Computed values

According to r2SCAN meta-GGA, ZnFe3 in No. 71 has a formation energy of 0.03 eV per atom.
According to DFT-LDA, Al2Cu3PdZr2 in No. 156 has a density of states within about 0.2 eV of the Fermi level of 0.420 states/eV per atom.
At the DFT (PBEsol) level, ZnAu2Ba2 in No. 12 (biaxially strained by -1.6% in the (001) plane) shows a volume of 28.3 Å³ per atom.
At the rVV10 level, C14H18Ag2Cl4As2 in No. 12 shows a formation energy of -0.12 eV per atom.
At the vdW-DF-cx level, NbHfS3Te in No. 156 (under uniaxial strain of -0.75% in the [1-100] direction) (remark: doubtful) shows a density of states within about 0.2 eV of the Fermi level of 0.557 states/eV per atom.
According to vdW-DF-C09, In6P4SbAs in No. 21 has a volume of 27.9 Å³ per atom.
According to MACE-MPA-0 (machine-learned potential), α-NbO2 in I41/a (+0.5% biaxial strain in the (001) plane) has a lowest optical phonon at the zone centre (negative if imaginary) of 67.76 cm⁻¹.
At the HSE06 hybrid DFT level, KAg2PSe4 in I222 (on the lattice of KAu2PSe4) (remark: doubtful) shows a mean electron effective mass of 0.30 electron masses.
At the SevenNet-l3i5 (machine-learned potential) level, NaHCl2 in Pnnm (+4.5% uniaxial strain along [010]) shows a volume of 21.7 Å³ per atom.
According to r2SCAN meta-GGA, W2Si in No. 162 (biaxially strained by -2% in the (0001) plane) has a lattice constant a of 5.723 Å, a lattice constant c of 5.560 Å, a density of 12.50 g/cm³, a mean distance to the nearest neighbour of 2.439 Å, a shortest distance from W to its first shell of neighbours of 2.420 Å and a longest distance from W to its first shell of neighbours of 2.490 Å.
According to DFT (PBEsol), Mo4Ti5 in No. 164 (biaxially strained by -2.4% in the (10-10) plane) has a volume of 15.3 Å³ per atom.
According to DFT (PBEsol), PbSrCu2Lu2S6 in No. 38 (under uniaxial strain of +0.75% in the [100] direction) has a theoretical band gap of 1.42 eV.
According to vdW-DF-cx, NbLiCl6 in No. 148 (remark: without LO-TO splitting) has a highest zone-center phonon frequency of 364 cm⁻¹.
At the DFT-LDA level, Ne in No. 229 (remark: doubtful) shows a hole mass (harmonic mean over directions) of 3.921 m_e.
According to r2SCAN+SOC, VLuF6 in No. 225 has a theoretical band gap of 0.00 eV.
According to HSE06 hybrid DFT, Al3Ga3In2As8 in No. 156 has a theoretical band gap of 1.16 eV.